{"compound": "Mg2GeSiO6", "space_group": "P21/c", "system": "neutral Ge vacancy, 40-atom cell", "method": "LMBJ", "net μ_spin per cell [μ_B]": 4, "maximum spin magnetic moment on a single atom [μ_B]": 0.751}
{"compound": "TaMo3Se8", "space_group": "Pm", "method": "LDA", "density of electronic states g(E) within roughly 0.4 eV on either side of the Fermi level [states/eV per atom]": 0.324}
{"compound": "FeSi2", "space_group": "No. 64", "system": "Ni_Si center (site 2 of 2), sublattice concentration 1/16", "method": "MACE-MPA-0 (machine-learned potential)", "energy of substitution [eV]": 0.7}
{"compound": "V", "space_group": "Im-3m", "system": "Na substituting for V, 1 in 32", "method": "HSE06", "density of electronic states g(E) within roughly 0.4 eV on either side of the Fermi level [states/eV per atom]": 1.122}
{"compound": "Cu2GaAlTe4", "space_group": "I-42m", "system": "Hg substituting for Cu, 1 in 8", "method": "PET-OMat-S (machine-learned potential)", "energy of substitution [eV]": 0.7}
{"compound": "Rh4NiZnIn2", "space_group": "No. 123", "method": "PBEsol+DMFT", "maximum PM-phase persistent d-shell moment [μ_B]": 0.776, "largest instantaneous d-electron local moment [μ_B]": 1.151}
{"compound": "PtAg5", "space_group": "No. 189", "method": "HSE06", "remark": "doubtful: it includes the strain energy of another functional's geometry", "heat of formation [eV/atom]": 0.0}
{"compound": "Hf4MoGe3", "space_group": "I4/mcm", "method": "GGA-PBEsol", "bulk modulus K [GPa]": 161}